Computed values

Task: estimate the r2SCAN with half a core hole result for an O atom (neighbours Zn at 1.91 Å (which has 4 O), Zn at 1.98 Å (4 O), In at 2.10 Å (4 O); 1.74 Å from the defect) at an O vacancy (charge +2; the missing O was bonded to 2 In and 2 Zn; nearest metals In at 2.2 Å, Zn at 2.2 Å, Zn at 2.2 Å, In at 2.3 Å and Zn at 3.6 Å) in amorphous In-Ga-Zn-O (In:Ga:Zn = 5:1:6) (spectrum broadened by 1 eV, photon energies calibrated using the experimental ZnO peak) (remark: such values missed their lab check; a learned potential made the glass; includes a lasting rearrangement of the glass).
Answer: location of the 5th of 5 maxima in the O K-edge absorption cross-section 544.3 eV

Task: estimate the LAK with a full core hole on r2SCAN geometries result for an O atom (neighbours Ga at 1.84 Å (which has 3 O), Zn at 1.95 Å (5 O), Zn at 1.98 Å (5 O); 2.53 Å from the defect) at an O vacancy (charge 0; the missing O was bonded to 1 In, 1 Ga and 2 Zn; nearest metals Ga at 1.5 Å, Zn at 1.7 Å, In at 2.3 Å, Zn at 2.6 Å and Zn at 3.3 Å) in amorphous InGaZnO4 (a-InGaZnO4) (spectrum broadened by 1 eV, photon energies calibrated using the experimental ZnO peak) (remark: such values missed their lab check; a learned potential made the glass).
Answer: location of the 5th of 5 maxima in the O K-edge absorption cross-section 546.6 eV

Task: estimate the LAK with a full core hole on r2SCAN geometries result for an O atom (neighbours In at 2.01 Å (which has 4 O), In at 2.08 Å (6 O), In at 2.11 Å (5 O)) in amorphous In-Ga oxide (In:Ga = 3:1) (defect-free, quenched sample 2, 1 eV broadening, energy scale calibrated to ZnO's measured peak) (remark: such values missed their lab check; a learned potential made the glass).
Answer: location of the 5th of 5 maxima in the O K-edge absorption cross-section 545.8 eV

Q: What does r2SCAN with half a core hole give for an O atom (neighbours Ga at 1.82 Å (which has 4 O), In at 2.08 Å (5 O), In at 2.15 Å (6 O)) in amorphous InGaO_x (In/Ga = 1/1) (undefected host, quenched structure no. 1, broadening width 1 eV, energies corrected to reproduce the experimental peak in ZnO) (remark: such values missed their lab check; a learned potential made the glass)?
A: The location of the 5th of 5 maxima in the O K-edge absorption cross-section is 546.0 eV.

Q: What does r2SCAN with half a core hole give for an O atom (neighbours Ga at 1.95 Å (which has 3 O), Ga at 1.97 Å (5 O), Ga at 2.00 Å (4 O), Ga at 2.10 Å (5 O); 2.22 Å from the defect) at an O vacancy (charge 0; the missing O was bonded to 3 Ga; nearest metals Ga at 1.6 Å, Ga at 1.6 Å, Ga at 1.9 Å, Ga at 3.4 Å and Ga at 3.5 Å) in amorphous Ga2O3 (1 eV broadening, energy scale calibrated to ZnO's measured peak) (remark: such values missed their lab check; a learned potential made the glass)?
A: The location of the 5th of 5 maxima in the O K-edge absorption cross-section is 541.5 eV.

Task: estimate the r2SCAN with half a core hole result for an O atom (of a hydroxyl; neighbours In at 2.20 Å (which has 5 O), In at 2.21 Å (5 O), In at 2.62 Å (6 O); H at 0.995 Å; 1.0 Å from the defect) at interstitial H (charge +1; as a hydroxyl; nearest metals In at 2.6 Å, In at 2.7 Å, In at 2.8 Å, In at 2.9 Å and In at 3.1 Å) in amorphous In2O3 (a-In2O3) (spectrum broadened by 1 eV, photon energies calibrated using the experimental ZnO peak) (remark: such values missed their lab check; a learned potential made the glass).
Answer: location of the 5th of 5 maxima in the O K-edge absorption cross-section 545.1 eV

Q: What does r2SCAN with half a core hole give for an O atom (neighbours Ga at 1.85 Å (which has 4 O), Zn at 1.96 Å (4 O), Zn at 2.06 Å (4 O), In at 2.27 Å (6 O); 2.86 Å from the defect) at an O vacancy (charge +2; the missing O was bonded to 1 In, 1 Ga and 2 Zn; nearest metals Zn at 2.4 Å, In at 2.4 Å, Zn at 2.6 Å, Ga at 2.8 Å and Ga at 3.6 Å) in amorphous In-Ga-Zn-O (In:Ga:Zn = 1:1:2) (spectrum broadened by 1 eV, photon energies calibrated using the experimental ZnO peak) (remark: such values missed their lab check; a learned potential made the glass; includes a lasting rearrangement of the glass)?
A: The location of the 5th of 5 maxima in the O K-edge absorption cross-section is 545.9 eV.

Task: estimate the r2SCAN with a full core hole result for an O atom (neighbours Ga at 1.84 Å (which has 4 O), Ga at 1.89 Å (4 O), In at 2.17 Å (5 O); 2.66 Å from the defect) at an O vacancy (charge 0; the missing O was bonded to 3 Ga; nearest metals Ga at 1.6 Å, Ga at 1.6 Å, Ga at 2.4 Å, Ga at 3.2 Å and Zn at 3.4 Å) in amorphous In-Ga-Zn-O (In:Ga:Zn = 1:2:1) (spectrum broadened by 1 eV, photon energies calibrated using the experimental ZnO peak) (remark: such values missed their lab check; a learned potential made the glass).
Answer: location of the 5th of 5 maxima in the O K-edge absorption cross-section 546.1 eV